DFT results

Within r2SCAN+rVV10, BaLaThCu3Sb4 (Cc) is found to have a volume of 24.5 Å³ per atom.
Within DD-RSH-CAM with spin-orbit coupling, ordered Ge₀.₅Si₀.₅As (Cm) is found to have a calculated excess of the least direct gap over the band gap by DD-RSH-CAM of 0.26 eV.
Within r2SCAN+rVV10, NbInCl₃ (R-3) is found to have a net moment of 0.00 μB per atom.
Sn₂Al₇GeSiSb₇ (P3m1) was studied in HSE06 hybrid DFT, where its calculated least direct gap equals 0.69 eV.
Os₃MoB₄ (P-6m2) was studied in r2SCAN meta-GGA, where its volume equals 10.4 Å³ per atom.
SnIn₂HgP₄ (I-42m) (temperature: 300, grain: 50) was studied in Boltzmann equation in PET-MAD, on a structure that the potential relaxed and DFT didn't, where its mean lattice thermal conductivity in grains of 50 nm at 300 K by the Boltzmann equation in a learned potential equals 3.07 W/(m K).
In₂BeS₄ (Fd-3m) was studied in r2SCAN+rVV10, where its bulk modulus equals 85 GPa.
A (100) slab of Al₃Ni₂Si (P-4m2) (no spin) was studied in r2SCAN meta-GGA, where its surface energy equals 1.71 J/m².
AgMg2InSe4 (Cm) was studied in r2SCAN+rVV10, where its density equals 4.56 g/cm³, its energy above competing phases equals 36 meV/atom and its cohesive energy equals 3.48 eV/atom.
Within HSE06 hybrid DFT, CaPdO2 (C2/m) is found to have a calculated band gap of 2.67 eV.
Within r2SCAN meta-GGA, Sc₃O₄ (Pm-3m) (spin-orbit: if heavy) is found to have a phonon-limited resistivity at 300 K along the best direction in r2SCAN, with any correction for spin-orbit coupling of 16.98 μΩ cm, a ratio of the highest to the lowest resistivity by direction in r2SCAN, with any correction for spin-orbit coupling of 1.00, a phonon-limited resistivity at 77 K by Ziman's formula in r2SCAN, with any correction for spin-orbit coupling of 0.61 μΩ cm, a rise of the phonon-limited resistivity with temperature at 300 K in r2SCAN, with any correction for spin-orbit coupling of 0.493 % per K, a Drude lifetime of the electrons at 300 K in r2SCAN, with any correction for spin-orbit coupling of 14.4 fs and a plasma energy in r2SCAN, with any correction for spin-orbit coupling of 4.48 eV.
Within r2SCAN meta-GGA, a (3-1-21) slab of Ta₃ScO₆ (R-3) is found to have a surface energy of 1.12 J/m².